At the ωB97X-D3(BJ) level, gaseous MoCpH2⁻ (quintet, anion of: (cyclopentadienyl)dihydridomolybdenum) shows a shortest central atom–ligand distance d(Mo–C) of 2.489 Å, a longest center-to-ligand Mo–C distance of 2.515 Å, a centre-to-ligand Mo–H distance of 1.793 Å, a Cp(centroid)–Mo–H angle of 130 deg and a θ(H–Mo–H) of 100 deg.
According to ωB97X-D3(BJ), gaseous Mo(iPrCp)H2⁺ (triplet, rearranged, cation of: dihydrido(isopropylcyclopentadienyl)molybdenum) has a shortest Mo–C distance of 2.216 Å and a shortest Mo–H distance of 1.785 Å.
At the ωB97X-D3(BJ) level, gaseous MoMe(CO)⁻ (quintet, anion of: carbonyl(methyl)molybdenum) (remark: a ground state's spin is unsure) shows a shortest central atom–ligand distance d(Mo–C) of 1.988 Å, a longest center-to-ligand Mo–C distance of 2.291 Å and a θ(C–Mo–C) of 175 deg.
According to PBE0-D3(BJ), gaseous Mo(C4H6)(CO)4 (C4H6: butadiene) has a r_min(Mo–C), centre to ligand of 1.988 Å, a longest Mo–C coordination distance at the Mo center of 2.425 Å, a q(Mo) of the central atom, IAO of 0.39 e and a Q_Bader of the central Mo of 1.30 e.
According to ωB97X-D3(BJ), gaseous MoMe(CO)3⁺ (singlet, cation of: tricarbonyl(methyl)molybdenum) has a shortest central atom–ligand distance d(Mo–C) of 1.951 Å, a longest center-to-ligand Mo–C distance of 2.023 Å, a smallest angle between two Mo–C bonds at the same Mo atom of 77 deg and a maximum C–Mo–C valence angle of 124 deg.
According to ωB97X-D3(BJ), gaseous Mo(cod)(CO)⁺ (doublet, cation of: carbonyl(1,5-cyclooctadiene)molybdenum) has a shortest central atom–ligand distance d(Mo–C) of 1.949 Å, a longest center-to-ligand Mo–C distance of 2.253 Å and a C-Mo-cod angle of 94 degrees.
According to ωB97X-D3(BJ), gaseous Mo(C6H6)(CO)⁻ (doublet, anion of: (benzene)(carbonyl)molybdenum) has a shortest central atom–ligand distance d(Mo–C) of 1.965 Å, a longest center-to-ligand Mo–C distance of 2.260 Å and a C-Mo-C6H6 angle of 141 degrees.
According to ωB97X-D3(BJ), gaseous Mo(CO)4(PH3) (name: tetracarbonyl(phosphine)molybdenum) has a shortest central atom–ligand distance d(Mo–C) of 1.927 Å, a longest center-to-ligand Mo–C distance of 2.047 Å, a distance between Mo and P of 2.455 Å, a smallest angle between two Mo–C bonds at the same Mo atom of 88 deg, a maximum C–Mo–C valence angle of 177 deg and a smallest ∠(C–Mo–P) of 90 deg.
At the ωB97X-D3(BJ) level, gaseous MoCp2(OMe)⁺ (singlet, cation of: bis(cyclopentadienyl)(methoxo)molybdenum) shows a shortest central atom–ligand distance d(Mo–C) of 2.272 Å, a longest center-to-ligand Mo–C distance of 2.347 Å, a distance between Mo and O of 1.850 Å, a Cp(centroid)–Mo–Cp(centroid) angle of 139 deg, a minimum angle between the Mo–Cp and Mo–O axes of 109 deg and a Cp-Mo-O angle (max.) of 112 deg.
According to ωB97X-D3(BJ), gaseous MoCp2Cl2⁻ (doublet, in loosely held pieces, anion of: dichlorobis(cyclopentadienyl)molybdenum) has a shortest Mo–C distance of 2.261 Å and a shortest Mo–Cl distance of 2.440 Å.
At the ωB97X-D3(BJ) level, gaseous MoCpH(CO) (name: carbonyl(cyclopentadienyl)hydridomolybdenum) shows a shortest central atom–ligand distance d(Mo–C) of 1.925 Å, a longest center-to-ligand Mo–C distance of 2.385 Å, a centre-to-ligand Mo–H distance of 1.682 Å, an angle between the Mo–C bond and the Mo–Cp centroid vector of 122 deg, a C–Mo–H interatomic angle of 78 deg and a Cp(centroid)–Mo–H angle of 103 deg.
At the ωB97X-D3(BJ) level, gaseous Mo(CO)5(OH2)⁺ (doublet, cation of: aquapentacarbonylmolybdenum) shows a shortest central atom–ligand distance d(Mo–C) of 2.051 Å, a longest center-to-ligand Mo–C distance of 2.103 Å, a centre-to-ligand Mo–O distance of 2.227 Å, a smallest angle between two Mo–C bonds at the same Mo atom of 85 deg, a maximum C–Mo–C valence angle of 179 deg and a smallest ∠(C–Mo–O) of 91 deg.
According to ωB97X-D3(BJ), gaseous MoCp(OMe) (name: (cyclopentadienyl)(methoxo)molybdenum) has a shortest central atom–ligand distance d(Mo–C) of 2.176 Å, a longest center-to-ligand Mo–C distance of 2.327 Å, a distance between Mo and O of 1.863 Å and a Cp(centroid)–Mo–O angle of 175 deg.
According to ωB97X-D3(BJ), gaseous MoMe(CO)2 (name: dicarbonyl(methyl)molybdenum) has a shortest central atom–ligand distance d(Mo–C) of 1.908 Å, a longest center-to-ligand Mo–C distance of 2.086 Å, a smallest angle between two Mo–C bonds at the same Mo atom of 77 deg and a maximum C–Mo–C valence angle of 100 deg.
At the ωB97X-D3(BJ) level, gaseous MoMe5⁺ (triplet, rearranged, cation of: pentamethylmolybdenum) shows a shortest Mo–C distance of 2.049 Å.
According to ωB97X-D3(BJ), gaseous Mo(CO)3(NH3) (name: amminetricarbonylmolybdenum) has a shortest central atom–ligand distance d(Mo–C) of 1.900 Å, a longest center-to-ligand Mo–C distance of 1.942 Å, a distance between Mo and N of 2.332 Å, a smallest angle between two Mo–C bonds at the same Mo atom of 85 deg, a maximum C–Mo–C valence angle of 86 deg and a smallest ∠(C–Mo–N) of 103 deg.